Simulation summary

## Na3W2Mo2O13 in I4/mmm
GGA-PBEsol results
density: 5.47 g/cm³
states at Fermi level: 0.06 per eV per atom

## Au3O2(CO3) in C2/m
r2SCAN+rVV10 results
density: 8.83 g/cm³
energy above competing phases: 68 meV/atom
cohesive energy: 4.20 eV/atom

## LiMn2P2 in P-4m2
r²SCAN results
density: 3.31 g/cm³
cohesive energy: 3.43 eV/atom
states at Fermi level: 0.359 per eV per atom

## trigonal Rb2GeF6
GGA-PBE results
density: 3.85 g/cm³
energy above competing phases: 10 meV/atom
cohesive energy: 4.10 eV/atom

## BaPtCl6 in F-43m
r²SCAN results
density: 4.04 g/cm³
cohesive energy: 3.47 eV/atom

## NaUOsO6 in Pc
r2SCAN+U results
density: 7.49 g/cm³
energy above competing phases: 61 meV/atom

## LiOsWO6 in R3
r²SCAN results
density: 7.91 g/cm³
energy above competing phases: 38 meV/atom
cohesive energy: 5.69 eV/atom
states at Fermi level: 0.15 per eV per atom

## BaSi in Cmcm
r2SCAN+rVV10 results
density: 4.42 g/cm³
energy above competing phases: -27 meV/atom
cohesive energy: 4.08 eV/atom
states at Fermi level: 0.25 per eV per atom
experiment: density 4.433 g/cm³ (X-ray)

## Sc2CoNi3Si4 in P-4m2
r²SCAN results
density: 5.30 g/cm³
cohesive energy: 5.33 eV/atom
states at Fermi level: 0.532 per eV per atom

## CuCd2InSe4 in Cm
r2SCAN+rVV10 results
density: 5.69 g/cm³
energy above competing phases: 28 meV/atom
cohesive energy: 3.13 eV/atom
states at Fermi level: 0.01 per eV per atom

## WMoNi2Si2 in Cmc21
r²SCAN results
density: 10.35 g/cm³
cohesive energy: 5.84 eV/atom
states at Fermi level: 0.44 per eV per atom

## LaI in P-6m2
r2SCAN+rVV10 results
density: 6.57 g/cm³
cohesive energy: 4.09 eV/atom
states at Fermi level: 0.34 per eV per atom

## PI4Cl3 in P-1
r2SCAN+D4 results
density: 3.45 g/cm³

## NiMn2GeO6 in R3
r2SCAN+rVV10 results
density: 5.76 g/cm³
energy above competing phases: 27 meV/atom
cohesive energy: 5.17 eV/atom

## RbBi2F7 in Pmmn
r2SCAN+rVV10 results
density: 7.27 g/cm³
energy above competing phases: 40 meV/atom
cohesive energy: 3.94 eV/atom

## Hf2CoAs in P21/m
r²SCAN results
density: 11.96 g/cm³
energy above competing phases: 26 meV/atom
cohesive energy: 5.84 eV/atom
states at Fermi level: 0.55 per eV per atom

## LiNbN2 in Pnma
r2SCAN+rVV10 results
density: 4.54 g/cm³
energy above competing phases: -27 meV/atom
cohesive energy: 5.67 eV/atom

## KOH·4H2O in Cm
optB86b-vdW results
density: 1.75 g/cm³

## Co2ZnGe in Fm-3m
r²SCAN results
density: 9.22 g/cm³
cohesive energy: 3.73 eV/atom
states at Fermi level: 0.34 per eV per atom

## HgTe in F-43m
r²SCAN results
density: 7.68 g/cm³
energy above competing phases: -194 meV/atom
cohesive energy: 1.57 eV/atom
states at Fermi level: 0.01 per eV per atom
experiment: density 8.17 g/cm³, cohesive energy 1.65 eV per atom

## CrRuBr6 in R3
r2SCAN+U+rVV10 results
density: 4.97 g/cm³

## rock-salt CoO
r²SCAN results
density: 6.58 g/cm³
energy above competing phases: 120 meV/atom
cohesive energy: 4.86 eV/atom
experiment: density 6.394 g/cm³ (rock salt, 295 K, X-ray density), cohesive energy 937 kJ/mol, or 4.86 eV per atom (heats of formation)

## Cu8Ge2S9 in I-4m2
r²SCAN results
density: 4.59 g/cm³
energy above competing phases: 144 meV/atom
cohesive energy: 3.70 eV/atom
states at Fermi level: 0.42 per eV per atom

## Tl2PbTe2 in R-3m
r2SCAN+rVV10 results
density: 8.23 g/cm³
energy above competing phases: 36 meV/atom
cohesive energy: 2.94 eV/atom